First-principles data

According to LAK on r2SCAN geometries, an O atom (bonded to 2 In and 1 Ga; 3.67 Å from the defect) at an O vacancy holding one H (charge +1; as H on metal; the missing O was bonded to 3 In and 1 Zn; nearest metals In at 1.9 Å, In at 2.5 Å, Zn at 2.6 Å, In at 2.7 Å and In at 3.3 Å) in amorphous In-Ga-Zn oxide (In:Ga:Zn = 2:1:1) (remark: such values missed their lab check; a learned potential made the glass; includes a lasting rearrangement of the glass) has a ¹⁷O quadrupolar coupling constant C_Q of 4.51 MHz. According to HSE06, a near-interfacial dangling bond on a C atom that replaces a top-layer Si and bonds to three other C atoms in SiO2-covered polar-face 4H-SiC (model 4) (0.9 Å into the 4H-SiC from interface 1, the Si face, (0001), of 4H-SiC against SiO2, total charge -1, reaction: C-H + H in a bond of the channel → bare C + H2) (remark: one path at one site in one model; the bonds that change differ from those named; this method missed its lab check) has an energy of the initial state relative to the neutral dangling bond alone, H2 in the gas and an electron at the conduction edge of 4H-SiC of -0.96 eV, an energy of the transition state relative to the neutral dangling bond alone, H2 in the gas and an electron at the conduction edge of 4H-SiC of 0.83 eV and an energy of the final state relative to the neutral dangling bond alone, H2 in the gas and an electron at the conduction edge of 4H-SiC of 0.38 eV. According to scalar-relativistic r2SCAN, an isolated neutral Sc–Zn atom pair (lowest electronic state found) has an ε_HOMO(R = 0.5 Å) of -3.84 eV, an ε_HOMO(R = 0.6 Å) of -2.89 eV, an ε_HOMO(R = 0.7 Å) of -3.77 eV, an ε_HOMO(R = 0.8 Å) of -3.89 eV, an ε_HOMO(R = 0.9 Å) of -3.90 eV and an ε_HOMO(R = 1 Å) of -3.80 eV. At the rev-vdW-DF2 level, Nb3B4 in Immm (remark: not checked against measurements) shows a harmonic formation enthalpy at 298 K of -0.804 eV atom⁻¹. According to r2SCAN on HSE06 geometries, Hf-site Ti in monoclinic HfO2 in P2_1/c (charge -2, spin 1, about C1 symmetry) has a net spin magnetization summed over all Hf sites of 0.19 electrons, a net spin magnetization summed over all O sites of 0.29 electrons and a net spin magnetization summed over all Ti sites of 1.52 electrons. At the r²SCAN level, substitutional N on the O site in amorphous In-Zn-O (In:Zn = 1:2) (at an O site originally bonded to Zn at 2.02 Å, Zn at 2.04 Å, In at 2.09 Å, In at 2.16 Å, Fermi level at the conduction band minimum, against ½N2 and ½O2) (remark: a learned potential made the glass; not checked against measurements, and a related check on crystals missed; one site in one model; in a larger cell the conduction band may take its electrons) shows a formation energy of the defect in the -1 charge state of 4.57 eV. According to r2SCAN+rVV10, Sc-doped polar orthorhombic HfO2 (Pca2₁) with Sc on 12.5% of cation sites and charge-compensating vacancies on 3.12% of O sites (stress-free, one quasi-random Hf28Sc4O62 cell) (remark: not checked against measurements) has a computed band gap Eg (counting any defect levels) of 4.30 eV. At the RPA+rSE@PBEsol//r2SCAN+rVV10 level, adsorption system of ZrCl4 on hydroxylated TiO2(001) (anatase), 4.7 terminal OH nm^-2 (coverage 0.78 per nm², intact) (remark: not checked against measurements; the real surface's reconstruction is left out) shows an energy of adsorption, negative when adsorption is favorable of -2.94 eV. At the HSE06-D3(BJ)//r2SCAN+rVV10 with a ωB97M-V cluster correction level, the reaction Si2H6(g) → Si2H5* + H* (dissociative adsorption; Si2H5 goes to the Ge atom and H to the Si atom) at two bonded surface atoms (bare Si and bare Ge) on otherwise H-terminated Si(110) (1.25 nm² cell) (remark: not checked against measurements) shows a ΔE_ads before reaction (negative if bound) of -0.54 eV and a reaction energy relative to the separated reactants of -2.23 eV. At the LAK on r2SCAN geometries level, a Zn atom (bonded to 3 O; to 4 O without the defect; 1.64 Å from the defect) at an O vacancy (charge 0; the missing O was bonded to 2 In and 1 Zn; nearest metals Zn at 1.6 Å, In at 1.9 Å, In at 1.9 Å, Ga at 3.3 Å and Zn at 3.6 Å) in a-InGaZnO4 (cooling rate 3 K/ps) (remark: such values missed their lab check; a learned potential made the glass) shows a ⁶⁷Zn C_Q of 18.3 MHz. At the optB88-vdW//r2SCAN+rVV10 level, the reaction RuO4 → RuO3* + O* at a full inhibitor layer of thiophene (bound by thiophene → C4H4S*; 2.5 per nm²) on bare (0001) face of ruthenium (1.57 nm² cell) (remark: not checked against measurements; an unconfirmed saddle) shows a ΔE‡ relative to the separated reactants of -2.22 eV, an activation energy Ea referenced to the adsorbed state of 0.49 eV and an increase in TS energy caused by the inhibitor, relative to the uninhibited surface, each at its best site of 2.34 eV. At the r2SCAN-D4//PBE0-D3(BJ) level, the gas-phase reaction Hf(nBu)(NMe2)3 → HfH(NMe2)3 + C4H8 (C4H8: 1-butene) (remark: not checked against measurements) shows an enthalpy change of the reaction at 298 K of 112.6 kJ/mol. According to RPBE on rescaled r2SCAN geometries, a free-standing 0.72 nm thick (110) film of ScAl3 in Pm-3m (5 atomic layers, both faces Al-terminated, with 4.2 N atoms/nm² adsorbed in an ordered layer on the top face) (remark: not checked against measurements) has an E_ads per N atom (vs. ½ N2, negative = exothermic, ZPE excluded) of -1.04 eV. According to r2SCAN-D4/SMD//B3LYP-D4, the aqueous cleavage of the Si-Si bond of Si(BH3⁻)(SiH3)(OH)-SiH3 (a cluster model of silicon with boron) by water (3 further explicit waters, in pure water, an alternative to the lowest path found, direct path with no adduct) (remark: this method missed its lab check) has an effective activation Gibbs energy at 25 °C (maximum rise above the lowest preceding minimum, reactants included) of 114.0 kJ/mol. At the RPBE//rev-vdW-DF2 level, the reaction cyclo[C(CH3)N(CH3)SiN(CH3)]* → SiN(C(CH3)(NCH3))(CH3)* on Ir(111) (remark: not checked against measurements) shows a reaction energy at infinite separation of the adsorbed species of -0.70 eV. At the scalar-relativistic r2SCAN level, an isolated pair of neutral F and Bi atoms (lowest electronic state found, spin-unrestricted) shows a 2M_S at R = 0.25 Å of 0.00, a 2M_S at R = 0.3 Å of 0.00, a 2M_S at R = 0.4 Å of 2, a 2M_S at R = 0.45 Å of 2, a 2M_S at R = 0.5 Å of 2 and a 2M_S at R = 0.6 Å of 0.00.